Computed values

DFT (r2SCAN) run on melt-quenched amorphous InGaZnO₄ (quench rate 3 K/ps), O atom (bonded to 1 In and 3 Ga at 1.85 to 2.19 Å), defect-free quenched configuration #7 (remark: such values missed their lab check; a learned potential made the glass) finished: electric quadrupole coupling constant C_Q of the O-17 nucleus = -2.83 MHz, asymmetry parameter of the nuclear quadrupole interaction = 0.42
PBEsol ΔSCF on r2SCAN+rVV10 geometries run on gaseous silicon tetrabromide (SiBr4), Br atom (bonded to Si; one of 4 alike), free molecule finished: Br 3d5/2 XPS binding energy on the vacuum scale with single-line experimental calibration = 76.52 eV, Br 3d5/2 binding energy shift relative to Br bonded to H in gas-phase HBr = -0.84 eV
transition-state theory on optB88-vdW//r2SCAN+rVV10 run on amorphous SiO2 with 4.1 OH per nm², reaction [C2H3O2]* + Ru(EtCp)(dmpd) → dmpd* + [C2H3O2]Ru(EtCp)* (Ru(EtCp)(dmpd) = (2,4-dimethylpentadienyl)(ethylcyclopentadienyl)ruthenium) at a full inhibitor layer of acetic acid (bound by AcOH + OH* → C2H3O2* + H2O; 3.4 per nm²), 1.45 nm² cell, gas at 10 Pa (remark: not checked against measurements; a higher saddle may lie on the way; crowded by its periodic images; from a constrained structure, not a true saddle; one patch of a glass that a learned potential made; the slab has a lower form; with estimated vibrations) finished: log10 of the net rate per site in s⁻¹ at 150 °C, ignoring competing reactions = -24.5, log10 of the net rate per site in s⁻¹ at 250 °C, ignoring competing reactions = -20.2, log10 of the net rate per site in s⁻¹ at 350 °C, ignoring competing reactions = -17.2
r2SCAN+rVV10 run on bare NiSi(010), in the setting Pnma, whose b is the shortest axis, reaction HfCl4 → HfCl3* + Cl* (with further changes of bonds), 1.13 nm² cell (remark: not checked against measurements; other bonds change too; the product is barely a minimum; the slab has a lower form) finished: reaction energy to the adsorbed products, relative to the separated reactants = -1.74 eV
r2SCAN on r2SCAN+rVV10 geometries run on 8-cation-layer CeO₂(110) slab (fluorite, Fm-3m) in vacuum, HF coverage of 2 per 42 Å² on each side (remark: not checked against measurements) finished: specific surface energy (mean of both faces, relative to the crystal and free HF at 0 K) = -0.06 J m⁻², energy relative to the bulk cubic (fluorite, Fm-3m) phase and free HF at 0 K = -17.9 meV per cation, average adsorption energy E_ads per HF molecule, referenced to the clean slab (negative if favourable) = -1.654 eV
optB88-vdW//rev-vdW-DF2 run on VCl₂ (vanadium(II) chloride) [C2/m, no. 12] (remark: not checked against measurements; open d shells are described poorly without a U) finished: harmonic-phonon reaction enthalpy for formation from solid V and Cl₂ gas (298 K, 1 bar) = -1.434 eV atom⁻¹
ωB97X-D3(BJ) run on reactant-complex minimum on the gas-phase potential energy surface for MoCl₅ + Si(OOH)(OSiH₃)₃ → Mo(OOSi(OSiH₃)₃)Cl₄ + HCl, doublet; second reactant: a molecular model of a hydroperoxide; surface modeled: silica finished: hydrogen–chlorine distance for the bond that the reaction forms = 2.21 Å, Mayer bond order of the new H–Cl bond made by the reaction = 0.10
rev-vdW-DF2 run on CH₃C(ads) on Mo(321) (remark: this method missed its lab check) finished: reaction energy of formation from gaseous CH₄ and gaseous H₂ = 0.87 eV
ωB97M-V//r2SCAN+rVV10 run on H-covered 4H-SiC(0001̄) with bilayer steps, apart from the reacting sites, reaction GeH4(g) → GeH3* + H* (dissociative adsorption) at two neighbouring atoms of a step's edge (bare Si and bare Si), surface supercell of 2.62 nm² (remark: not checked against measurements; a structure isn't fully relaxed; its electronic state is in doubt) finished: precursor-state adsorption energy before reaction (negative = bound) = -0.27 eV, reaction energy from separated reactants to product = -3.60 eV
B2GP-PLYP-D3(BJ)//ωB97X-D3(BJ) run on gas-phase ion-pair formation e⁻ + Hf(NH2)2(NMe2)2 → Hf(NH2)2(NMe2)⁺ + NMe2⁻ + e⁻ (remark: not checked against measurements) finished: thermochemical threshold at 0 K = 9.23 eV
HISS run on 2H-aluminum nitride, Si at the N position (Si_N), overall spin moment 2 μB when the defect charge is +1, 1 μB when it is 0 (remark: this method missed its lab check) finished: charge-state transition level (0/1+) referenced to the VBM = 2.72 eV, charge-state transition level (0/1+) under the CBM = 3.90 eV [experiment: AlN (P63mc): defect level below the conduction band = 0.32 eV (for Si, donor, activation energy, Hall effect), defect level below the conduction band = 250 meV, or 0.25 eV (for Si, donor)]
DFT (r2SCAN) run on O_i point defect near the interface of a-Al₂O₃ on a-InGaZnO₄, 5.3 Å into the amorphous InGaZnO4 from interface 2, bonded to 1 Ga + 1 O + 1 Zn at charge +2, bonded to 1 Ga + 2 In at charge -2 (remark: one site in one model; shallow levels aren't counted; its depth differs with its charge) finished: stable charge state at the VBM of amorphous InGaZnO₄ = 1 e, charge state of lowest formation energy at the conduction band minimum of amorphous InGaZnO₄ = -2 e
ωB97M-V/SMD//B3LYP-D4 run on aqueous reaction Si(NH₂)₂F-NHSiH₃ + HF + CH3COOH (Si–N cleavage, silicon nitride cluster model), associative reaction path, 1 M etchant as a preformed complex, 3 added explicit waters (remark: this method missed its lab check) finished: electronic energy change from the isolated reactants to intermediate 3 (adduct) = -158.1 kJ/mol, electronic energy of the fourth transition state (hydrogen transfer) relative to the isolated reactants = -155.4 kJ/mol, electronic energy ΔE of the fourth reaction intermediate (adduct) referenced to infinitely separated reactants = -168.6 kJ/mol, electronic energy of the fifth transition state relative to the separated reactants (H transfer) = -164.3 kJ/mol, ΔEel(INT5, adduct) vs. separated reactants = -192.8 kJ/mol, electronic energy of the sixth transition state relative to the separated reactants (Si-N breaks) = -161.6 kJ/mol
HSE06 (partly with r2SCAN force constants) + T-matrix and Boltzmann transport run on wurtzite beryllium oxide, B at the Be position (B_Be), off-centre B configuration, q = -1, n_def = 1 × 10^20 cm^-3, phonon–electron scattering omitted, directional avg. (remark: the same calculation in r2SCAN missed its lab check on dopants that give free carriers; the defect's scattering is probably a little low) finished: phonon thermal conductivity kph at 300 K for a Casimir length of 20 nm = 40.3 W m-1 K-1, phonon thermal conductivity kph at 300 K for a Casimir length of 100 nm = 77.2 W m-1 K-1, phonon thermal conductivity kph at 300 K for a Casimir length of 1000 nm = 113 W m-1 K-1
a collision-limit estimate on r2SCAN-D4//PBE0-D3(BJ) run on the gas-phase reaction CaCp2 → CaCp + Cp (remark: not checked against measurements) finished: upper limit of log10 k∞ (k∞ in s⁻¹) at 200 °C = -22.7, upper limit of log10 k∞ (k∞ in s⁻¹) at 300 °C = -15.3, upper limit of log10 k∞ (k∞ in s⁻¹) at 400 °C = -10.1
ωB97X-D3(BJ) run on gaseous GeOCl, name: chlorooxogermanium finished: Ge–O separation = 1.658 Å, Ge–Cl separation = 2.158 Å, θ(Cl–Ge–O) = 119 deg
ωB97M-V//ωB97X-D3(BJ) run on gaseous SnCp(OH), name: (cyclopentadienyl)(hydroxo)tin finished: energy change of the cation on relaxation from the neutral geometry = -0.51 eV, energy change on anion relaxation after vertical electron attachment (with structural rearrangement) = -0.44 eV
DFT (r2SCAN) run on YAuSn [P6₃mc, no. 186], r2SCAN-optimized geometry finished: product of bulk resistivity and electron mean free path for current along a, with constant mean free path = 97.0 ×10⁻¹⁶ Ω m², ρ₀λ product along c (constant mean free path approximation) = 186 ×10⁻¹⁶ Ω m², product of bulk resistivity and electron mean free path ρ0λ (constant λ, conductivity averaged over directions) = 115 ×10⁻¹⁶ Ω m²
RPBE//rev-vdW-DF2 run on reaction 31 Ni(tmeda)Cl2(g) + 12 SiCl4(g) + 55 H2(g) → Ni31Si12(s) + 31 tmeda(g) + 110 HCl(g), tmeda: tetramethylethylenediamine (remark: this method missed its lab check, putting depositions too far uphill) finished: ΔE_rxn (electronic) = 23.00 eV, thermodynamic driving force as ΔG of reaction at 200 °C, each gas at 1 bar = -17.63 eV, thermodynamic driving force as ΔG of reaction at 300 °C, each gas at 1 bar = -25.47 eV, thermodynamic driving force as ΔG of reaction at 400 °C, each gas at 1 bar = -33.24 eV
ωB97M-V//ωB97X-D3(BJ) run on gaseous GeCl2(SMe), name: dichloro(methanethiolato)germanium (remark: not checked against measurements) finished: adiabatic ionization potential = 7.63 eV
r2SCAN+rVV10//rev-vdW-DF2 run on the reaction SiCl2N(C(CH3)(NCH3))(CH3)* → SiClN(C(CH3)(NCH3))(CH3)* + Cl* on Si-terminated NiSi2(111) (remark: the same calculation in rev-vdW-DF2 missed its lab check) finished: Ea from the adsorbed reactant = 0.33 eV
r2SCAN-D4/SMD//B3LYP-D4 run on attack of HF₂⁻, accompanied by NH₄⁺, that cleaves the Si–Ge bond of Si(GeH₃)(OH)₂-GeH₃ (a molecular model of SiGe) in water, associative reaction path, 1 M etchant as a preformed complex, 3 added explicit waters (remark: this method missed its lab check) finished: ΔG of the product complex vs. separated reactants (25 °C) = -89.1 kJ/mol
RPBE on rescaled r2SCAN geometries run on TiAl (titanium aluminide) [P4/mmm, no. 123], unsupported 0.69-nm-thick nanosheet with (111) faces, made, orientations relative to the four-atom cell axes, thickness of 3 atomic planes, conduction along [11̄0] at 300 K (remark: not checked against measurements; functionals differ widely on its moments) finished: ballistic-limit G/W (chemical potential shift Δμ = -0.2 eV) = 4.58 G₀/nm, ballistic-limit G/W (chemical potential shift Δμ = -0.1 eV) = 4.67 G₀/nm, ballistic-limit G/W (chemical potential shift Δμ = +0.1 eV) = 5.35 G₀/nm, ballistic-limit G/W (chemical potential shift Δμ = +0.2 eV) = 5.88 G₀/nm
r2SCAN+rVV10 run on bare Cu(111), reaction HfCl4 → HfCl3* + Cl* (dissociative adsorption), 0.88 nm² cell finished: ZPE shift of the forward reaction barrier, from the adsorbed state = -0.01 eV, difference in zero-point energy between the transition state and the separated reactants = 0.00 eV, zero-point vibrational contribution to ΔE_ads in the pre-reaction state = 0.01 eV, change in the product's energy relative to the separated reactants on including ZPE = 0.00 eV
r2SCAN-D4/SMD//B3LYP-D4 run on aqueous reaction of the H₂PO₄⁻ ion with B(OH)₂-OSi(OH)₃ (a model cluster for borosilicate glass) that breaks the B–O bond, 1 M etchant, 3 more waters treated explicitly, associative channel (remark: this method missed its lab check) finished: overall free-energy barrier ΔG‡ (25 °C, largest climb from the reactants or any earlier minimum) = 42.1 kJ/mol, decadic logarithm of the Eyring–Polanyi rate per bond in s⁻¹ at 25 °C with etchant at 1 mol dm⁻³ = 5.4
RPBE-D3//r2SCAN+rVV10 run on O₃ on amorphous Al₂O₃ bearing 7.2 nm⁻² F, molecular adsorption, coverage 0.90 nm⁻² (remark: not checked against measurements; the gap nearly closes, so it's sensitive to the cell and method; one small patch, and a learned potential made the glass; the surface is metastable, as it has a lower form) finished: adsorption energy, negative when adsorption is favourable = -0.51 eV
optB88-vdW//r2SCAN+rVV10 run on bare Pt(111) slab, reaction Ru(tmm)(CO)3 → C7H5O3Ru* + H* (by C-H scission; Ru(tmm)(CO)3 = tricarbonyl(trimethylenemethane)ruthenium) at a full inhibitor layer of butanethiol (bound by BuSH → C4H9S* + ½ H2; 5.4 per nm²), less one molecule per cell,, supercell area of 1.67 nm² (remark: not checked against measurements; an unconfirmed saddle) finished: transition-state level, with the zero of energy at the separated reactants = 0.61 eV, transition-state energy relative to the adsorbed state = 1.41 eV, ΔETS, inhibited minus uninhibited surface, each at its best site = 2.82 eV
PBE0-D3(BJ) run on gas-phase reaction TeMe(tBu) → TeMe + tBu finished: Te-C bond length to the leaving ligand in the reactant = 2.185 Å, total Wiberg-Mayer bond order to the leaving ligand = 0.91, compliance-based force constant of the bond that breaks = 177 N/m, Σq_Bader over the atoms of the leaving ligand, reactant state = -0.15 e, De to unrelaxed fragments = 251 kJ/mol
hybrid DFT (HSE06) run on diamond cubic silicon [Fd3̄m, no. 227], Fe–B complex (Feᵢ–B_Si), energetically preferred configuration in each charge state finished: charge-state +1 relaxation volume, Fermi level pinned to the valence band edge = -9.5 Å3, V_rel (q = +1, EF = CBM) = -12.3 Å3, lowest (most negative or least positive) strain derivative of the formation energy among defect orientations, (001) biaxial tension, charge state +1, Fermi level at the valence band maximum = 69 meV/%, (dE_f/dε_∥)_max over orientations, (001) biaxial strain, tension positive, q = +1, EF = E_VBM = 75 meV/%, strain derivative of the defect formation energy for uniaxial stress along [110] (tensile strain positive), charge state +1, EF at the VBM, minimum over defect orientations = 22 meV/%, max. dE_f/dε over orientations (uniaxial stress ∥ [110], tensile ε > 0, q = +1, EF = E_VBM) = 49 meV/%
r2SCAN + spin-orbit coupling + Boltzmann transport with a constant relaxation time run on MgRh₆P₄ [P6̄m2, no. 187], r2SCAN-optimized geometry (remark: the same calculation in r2SCAN missed its lab check on Hall coefficients for a constant mean free path; the mean Hall coefficient's sign depends on the scattering that is assumed) finished: low-field Hall coefficient R0 for H ∥ a at T = 295 K = -3.75 ×10⁻¹⁰ m³/C, ordinary part of the weak-field Hall coefficient at 295 K for H//c (RH < 0 if electron-like) = 1.05 ×10⁻¹⁰ m³/C, direction-averaged ordinary low-field Hall coefficient RH at 295 K (negative for electrons) = -2.15 ×10⁻¹⁰ m³/C
rev-vdW-DF2//r2SCAN+rVV10 run on β-Si3N4(0001) with 6.0 NH2 and 6.0 NH per nm², etch step (*N)2(*NH)Si(SH) + H2O(g) → (*N)2Si(OH)(SH)···*NH2 (H2O adding across the Si-N back bond (to *NH)), 1.50 nm² cell (remark: not checked against measurements) finished: adsorption energy of the pre-reaction complex (negative if exothermic) = -0.40 eV, product energy relative to the separated reactants = 0.71 eV
r2SCAN+rVV10 run on Ca single atom on freestanding graphene with a V6 hole (one C6 ring removed) edged by 6 substitutional N atoms, adsorbed state, 66-atom supercell of the sheet finished: work function of the face carrying the atom = 3.78 eV